Calculated properties

[r²SCAN] monoclinic ZrO2(11-1) slab (P21/c), outermost layer O, subsurface O and O: position of filled surface states above the valence band edge = 0.30 eV, mean tensile surface stress (τ11 + τ22)/2 = 3.1 N/m
[r2SCAN with HSE06 band edges] Ag2CdZn3Ga2S8 (P1), nitrogen-on-sulfur substitution (NS), 1a site (0.85, 0.82, 0.74), most favorable growth conditions for the defect: formation energy (EF = Eg/2) = 2.74 eV
[r²SCAN] Mg2Zn3SeS4(1110) slab (I-4m2), outermost layer Mg2Zn3SeS4, subsurface Mg2Zn3SeS4, from the bulk band edges: electron affinity (EA) = 3.45 eV
[r²SCAN] yttrium sulfide (Y6S5) (C2/m), (131) surface, outermost layer Y6S5, subsurface Y6S5: vacuum work function = 2.49 eV
[r²SCAN] L12 Cu3Al (Pm-3m), neutral copper vacancy defect (VCu), Cu-rich chemical potentials: ΔEf = 1.10 eV
[HSE] silver zinc aluminum selenide (AgZn2AlSe4) (I-42m), silver antisite on the zinc site (AgZn) (remark: further charges may be stable): acceptor ionization energy (0/-1) = 0.49 eV, (0/-1) CTL below the CBM = 1.72 eV
[r2SCAN+rVV10] Ca(H2SO4)2(HSO4)2(001) slab (P-1), outermost layer HO, subsurface O, from the bulk band edges: ionisation energy = 8.50 eV
[HSE] Cu2ScO4 (C2/c), (11-1) surface, ending in O over O and 3 Cu, from the bulk band edges: electron affinity (EA) = 6.41 eV
[r²SCAN] perovskite LaScO3(001) slab, outermost layer 2 O, subsurface O, from the bulk band edges: ionisation energy = 5.86 eV
[r²SCAN] EuPt2 (Fd-3m), (111) surface, ending in Pt over Eu: vacuum work function = 3.60 eV
[r2SCAN+rVV10] UHI2 (R3m): exfoliation energy = 15.8 meV/Å^2, E_exfol/atom = 58 meV/atom, ionisation energy I of the free-standing layer = 4.24 eV
[r2SCAN with HSE06 band edges] lutetium niobium oxide (LuNbO4) (P2/c), tungsten-on-niobium substitution (WNb) (remark: further charges may be stable): number of singly occupied orbitals in the +1 charge state = 0.00, number of singly occupied orbitals in the 0 charge state = 1
[HSE] CaZnSbF (P4/nmm), (101) surface, ending in Ca over ZnF, from the bulk band edges: ionisation energy = 3.16 eV
[r²SCAN] CuPt-ordered In0.5Ga0.5P(01-18) slab (R3m), outermost layer InGaP, subsurface P, from the bulk band edges: ionisation energy = 5.18 eV
[r²SCAN] scandium tantalum carbide (Sc5TaC4) (C2/m), (001) surface, outermost layer Sc, subsurface Sc and C: vacuum work function = 3.61 eV
[r2SCAN with HSE06 band edges] Na3SbO3 (I-43m), antimony vacancy defect (VSb) (remark: further charges may be stable): (-2/-3) CTL above the VBM = 3.32 eV, (-2/-3) CTL below the CBM = 0.76 eV
[r²SCAN] cerium copper germanide (CeCu2Ge2) (I4/mmm), (101) surface, outermost layer Cu, subsurface Ge and, on the other side, outermost layer Ce, subsurface Cu: surface energy averaged over both terminations = 1.48 J/m2, average isotropic surface stress (positive = tensile) = 0.7 N/m
[r²SCAN] Zr6FeGa2 intermetallic (P-62m), (11-20) surface, outermost layer Zr, subsurface 2 Zr and, on the other side, outermost layer 2 Zr, subsurface FeGa2: surface energy averaged over both terminations = 1.65 J/m2, average isotropic surface stress (positive = tensile) = 1.1 N/m
[r2SCAN with HSE06 band edges] barium zirconium oxide (Ba2Zr7O16) (R-3), zirconium vacancy defect (VZr), Wyckoff site 18f, x = 0.0, y = 0.37, z = 0.88: number of singly occupied orbitals in the -4 charge state = 0.00
[r²SCAN] LiEu4B3N6 (Im-3m), neutral boron vacancy defect (VB), B-rich chemical potentials: ΔEf = 3.73 eV
[r²SCAN] cobalt manganese germanide (Co2MnGe) (Fm-3m), neutral manganese vacancy defect (VMn), Mn-rich chemical potentials (remark: ends as Co on Mn's site beside a vacancy of Co): defect formation energy (no ionic relaxation) = 2.62 eV, Δμ_tot = -0.8 μ_B
[r2SCAN with HSE06 band edges] Ga2SbP (I-42d), Sb vacancy (remark: further charges may be stable): zero-phonon line energy E_ZPL for capture of an electron by the defect with charge +1 = 0.89 eV, relaxation energy E_rel (electron capture, initial charge +1) = 0.25 eV, ⟨ħω⟩ (e⁻ capture, initial q = +1) = 17 meV, classical electron capture barrier for charge state +1 = 0.42 eV, PL peak position for radiative electron capture by the +1 charge state = 0.64 eV, emission FWHM at room temperature for electron capture in charge state +1 = 0.27 eV
[r²SCAN] C15 LuNi2, neutral lutetium vacancy defect (VLu), Lu-rich chemical potentials: defect formation energy (no ionic relaxation) = 2.92 eV, Δμ_tot = 0.0 μ_B
[r2SCAN+rVV10] vacancy-ordered double perovskite Rb2TiBr6(111) slab, outermost layer RbBr3, subsurface Ti, from the bulk band edges: ionisation energy = 6.29 eV